amorphous In-Ga oxide (In:Ga = 1:1), In atom (with a share of the trapped electrons; neighbours O at 2.11, 2.14, 2.28, 2.29 and 2.47 Å; nearest metal Ga at 2.69 Å; 2.0 Å from the defect) at an O vacancy holding one H (charge -1; as H on metal; the missing O was bonded to 3 In and 1 Ga; nearest metals Ga at 1.7 Å, In at 2.0 Å, In at 2.4 Å, In at 2.7 Å and In at 2.9 Å) by r2SCAN ΔSCF (remark: not checked against measurements; a learned potential made the glass; the structure isn't a minimum in HSE06; it may ionize in a larger cell; metals trap two of the electrons, and in HSE06 such forms are almost never as stable as charge +1; without the cell's charged background, about 0.2 eV higher per unit of positive charge) => core-electron binding energy shift ΔCEBE of In 3d from the In mean in the defect-free film -0.88 eV